| formula | space group | case | theory | remark | result |
|---|---|---|---|---|---|
| Pt4BaSi4 | - | slab model of the (100) surface, ~13 Å thick, indexed on the ordered crystal's axes, outermost Pt replaced by Cu | HISS+SOC | - | vacuum work function 4.1 eV |
| La2Ni2O5 | C2/c | Au substituting for Ni (6-fold site), 1 in 8 | EV93 | - | total spin moment per cell 5.002 μB; largest on-site spin moment 1.504 μB |
| Zr3GeO | Cmcm | (110) surface, 10.1 Å film | r²SCAN+D3(BJ) | - | E_surf 2.2 J/m² |
| rhombohedral SbScO3 | No. 160 | - | Hartree-Fock | - | volume per atom 16 Å3/atom |
| tetragonal Cu4LaP3 | No. 123 | neutral antisite P on the Cu sublattice, 32 atoms/cell | HSE06 | - | mean density of states in a window of roughly ±0.4 eV centred on E_F 0.228 states/eV per atom |
| orthorhombic GaAu4Hf(100) | No. 65 | 4.9 Å thick layer | PBEsol | - | mean density of states in a window of roughly ±0.2 eV centred on E_F 0.650 states/eV per atom |
| trigonal PtMnBaO6 | No. 149 | - | TASK | - | largest on-site spin moment 2.872 μB |
| monoclinic In2PdSc(110) | No. 12 | 6.7 Å thick layer | HSE06 | doubtful: it includes the strain energy of another functional's geometry | E_surf 1.1 J/m² |
| trigonal Al6Cu2CoRh(11-20) | No. 156 | 6.1 Å thick layer | vdW-DF | - | calculated band gap E_g 0.0 eV |
| cubic CuBC4N4 | No. 215 | Al on the Cu site, 1/4 substitution | TASK | - | total spin moment per cell 1.998 μB; largest on-site spin moment 0.173 μB |
| rhombohedral In3RhCa2 | No. 166 | neutral antisite Ca on the Rh sublattice, 24 atoms/cell | HSE06 | - | mean density of states in a window of roughly ±0.4 eV centred on E_F 0.397 states/eV per atom |
| monoclinic Pt5Se9Te | No. 8 | 2D sheet, 1 layer thick | r²SCAN+D3(BJ) | - | energy of cleavage 0.4 J/m² |